Computed values

HfZrO<sub>4</sub> (space group Pc, no. 7), substitutional S on the O site, polar orthorhombic phase, Hf and Zr in alternate (001) planes, charge -1, spin 1/2, on the O site with 1 Hf and 2 Zr at a mean 2.11 Å, about C1 symmetry, nucleus: Hf with 7 O at 2.03 to 2.27 Å, 3.42 Å from the atom with the most spin; HSE06 hybrid DFT (remark: hardly checked against measurements for such a metal; the isotropic part lacks core polarization); ¹⁷⁷Hf principal hyperfine coupling constant (smallest in magnitude) 6.96 MHz; ¹⁷⁷Hf principal hyperfine coupling constant (middle by magnitude) 7.81 MHz; ¹⁷⁷Hf principal hyperfine coupling constant (largest in magnitude) 8.40 MHz
interface between SiO<sub>2</sub> and Si(001) in model 2, Si dangling bond (backed by three Si, a centre of the Pb family) near the interface, 1.1 Å into the Si from interface 1, total charge +1, reaction: Si-H → bare Si + H in a nearby bond; HISS (remark: one path at one site in one model; the same calculation in HSE06 missed its lab check); E<sub>TS</sub> relative to neutral passivated site + hole at Si VBM 2.36 eV; final-state total energy relative to the neutral passivated site plus a hole at the Si valence-band top 1.51 eV
amorphous Al<sub>2</sub>O<sub>3</sub>/amorphous InGa<sub>3</sub>Zn<sub>2</sub>O<sub>8</sub> heterostructure, O vacancy with added N (charge +5; 5.0 Å into the amorphous Al2O3 from the interface; nearest its centre are N at 0.0 Å, O at 1.2 Å and O at 1.3 Å) in a stack; PBEsol on HSE06 geometries (remark: atoms' shifts narrowly missed their lab check; one small model of the interface; includes a wider rearrangement of the stack; atoms move off their sites); defect-induced O 1s core-level binding-energy shift without final-state effects, for an individual atom 1.2 Å from the defect centre 3.33 eV; defect-induced O 1s core-level binding-energy shift without final-state effects, for an individual atom 1.3 Å from the defect centre 4.02 eV; defect-induced Al 2p core-level binding-energy shift without final-state effects, for an individual atom 2.0 Å from the defect centre 1.03 eV; defect-induced initial-state O 1s binding-energy shift for one atom 2.6 Å from the defect center (lower-valued of 2 site types at that distance) 0.31 eV; initial-state O 1s core-level shift (CLS) in binding energy due to the defect for a single atom at 2.6 Å from its centre (higher in value of 2 inequivalent sites there) 0.51 eV; defect-induced Al 2p core-level binding-energy shift without final-state effects, for an individual atom 2.8 Å from the defect centre 1.44 eV
H loss from Si<sub>3</sub>H<sub>8</sub>* to give SiH<sub>3</sub>SiHSiH<sub>3</sub>* and H* on the Si-terminated (210) facet of HfSi (axis convention b < c < a); harmonic transition-state theory on rev-vdW-DF2 (remark: this method missed its lab check on barriers; the barrier may be too low, as DFT didn't follow the whole path); 300 °C reverse rate constant per site at unit coverages, log10(k/s⁻¹) 7.0; log10 γ at 300 °C, γ = reaction probability per gas-surface collision 0.0
aqueous [Zr(C5H7O2)2(H2O)4]²⁺, square antiprismatic, singlet, ligand bound by 4 carbonyl O; ligand, in any protonation state: acetylacetonate; B3LYP-D4/C-PCM with no outer waters; largest harmonic vibrational wave number ν̃ 3818 1/cm
surface reaction SiH<sub>3</sub>Cl_ad → SiH<sub>2</sub>Cl_ad + H_ad on Si-terminated NiSi<sub>2</sub>(111) in the presence of 15.6 coadsorbed Ni per nm², surface cell area 1.15 nm²; rev-vdW-DF2; length of the breaking Si-H bond in the transition state 2.62 angstrom; magnitude of the TS imaginary frequency with the slab atoms held fixed 100 1/cm; total net Bader charge of the adsorbed species in the TS geometry -0.18 e; E<sub>ZPE</sub>(TS) − E<sub>ZPE</sub>(IS) -0.04 eV
SiH<sub>2</sub>Cl<sub>2</sub>* → SiH<sub>2</sub>Cl* + Cl* on Ni/Si-terminated NiSi(111) with 1.9 Cp/nm² preadsorbed, surface cell area 1.54 nm²; harmonic transition-state theory on optB88-vdW//rev-vdW-DF2 (remark: the same calculation in rev-vdW-DF2 missed its lab check on clean surfaces' barriers; getting through the layer probably has a higher barrier; only an estimate, as no saddle converged); 300 °C reverse rate constant per site at unit coverages, log10(k/s⁻¹) -2.5; log₁₀ of the reaction probability per gas-surface collision at 300 °C, without blocking by the layer -0.8
amorphous In-Zn-O with In:Zn = 5:1, O atom (bonded to 4 In; 3.29 Å from the defect) at interstitial H (charge -1; as a hydroxyl; nearest metals In at 2.5 Å, In at 2.5 Å, In at 2.6 Å, In at 2.9 Å and In at 2.9 Å); r2SCAN meta-GGA (remark: such values missed their lab check; a learned potential made the glass; the structure isn't a minimum in HSE06; it may ionize in a larger cell; metals trap two of the electrons, and in HSE06 such forms are almost never as stable as charge +1; includes a lasting rearrangement of the glass); ¹⁷O quadrupolar coupling constant C_Q 1.24 MHz; quadrupolar asymmetry parameter η<sub>Q</sub> 0.81
WS<sub>2</sub>, primary S recoil, 2H polytype, 3-fold W-coordinated, 150-atom supercell at 0 K, r2SCAN+rVV10 lattice constants, recoil along [-0.18 -0.82 1 0.12], 50° from the nearest bond direction, impact parameter 0.8 Å to the W atom 3.9 Å ahead, single trajectory at a 11.9 eV recoil; r2SCAN molecular dynamics; number of displaced atoms remaining (interstitial, off-site or antisite) 2; number of atoms that replaced another atom of the same element 0.00; distance between the initial and final positions of the primary knock-on atom (PKA) 2.0 angstrom
first transition state in the aqueous cleavage of the Ti-N bond of Ti(OH)<sub>3</sub>-NHTi(OH)<sub>3</sub> (a cluster model of the oxidised surface of a nitride of Ti) by HBr, 3 further explicit waters, etchant at 1 mol/L, its parts already together, a path on which the metal first binds the new group; at this point: Ti-Br forms; ωB97M-V/SMD//B3LYP-D4; Wiberg bond index of the forming Ti–Br bond 0.10
hexagonal La2O3 (space group P-3m1), Ni on La's site, charge +1, spin 2, about Cs symmetry, nucleus: La with 7 O at 2.35 to 2.79 Å, 3.93 Å from the atom with the most spin, mean of 2 alike; HSE06 hybrid DFT (remark: hardly checked against measurements for such a metal; a lower, rearranged state exists; the isotropic part lacks core polarization); eigenvalue of the ¹³⁹La hyperfine interaction tensor with the smallest absolute value 3.52 MHz; intermediate-magnitude principal value of the ¹³⁹La hyperfine tensor 3.81 MHz; ¹³⁹La A-tensor principal component (largest in magnitude) 6.53 MHz
reactant complex of the gas-phase abstraction Co(acac)2 + Cl → Co(CH3C(O)CHC(CH2)O)(acac) + HCl, quintet; acac: acetylacetonate; ωB97M-V//ωB97X-D3(BJ) (remark: not checked against measurements); enthalpy minus the summed enthalpies of the isolated reactants, all at 298 K -109.9 kJ mol⁻¹
the gas-phase dissociation MgPhCl → MgPh + Cl; B2GP-PLYP-D3(BJ)//ωB97X-D3(BJ) (remark: not checked against measurements); energy required to break the bond at T = 0 K 4.76 eV
wurtzite Al0.67Sc0.33N with As on 2.08% of the anion sites, stress-free, one quasi-random Al32Sc16N47As cell, uniform polarization reversal through the layered hexagonal structure; r2SCAN+rVV10 (remark: not checked against measurements); ferroelectric switching barrier 127.0 meV per formula unit; energy of the switched state relative to the initial state, with the dopant sites unchanged 14.3 meV per formula unit; half the switched polarization along c 107.0 μC cm⁻²
monoclinic Ga<sub>2</sub>O<sub>3</sub>, complex of substitutional Cl on the O site and substitutional Mg on the Ga site, charge +1, spin 1/2, on the O site with 3 Ga at a mean 1.91 Å and the Ga site with 6 O at a mean 2.00 Å, about C1 symmetry, nucleus: Cl with 2 Ga at 2.24 to 2.40 Å and 1 Mg at 2.40 Å, part of the defect, 3.14 Å from the atom with the most spin; HSE06 hybrid DFT; ³⁵Cl nuclear quadrupole coupling constant e²qQ/h -19.1 MHz; electric field gradient asymmetry parameter 0.56; integrated spin magnetization in the atom's Voronoi volume -0.001 electrons
HI* dissociation to H* + I* on I-precovered (6.5 nm⁻²) Al-terminated Al<sub>3</sub>Ta(110), surface cell area 1.4 nm²; optB88-vdW//rev-vdW-DF2 (remark: not checked against measurements; the surface itself rearranges; the layer rearranges into a lower form than its reference; the layer rearranges into a higher form than its reference, and a lower one may exist; an adsorbed state may be short-lived; the layer has a lower arrangement that the search missed; the products may have a lower form, or attract); ΔE<sub>r</sub> (each adsorbed species calculated separately) -0.16 eV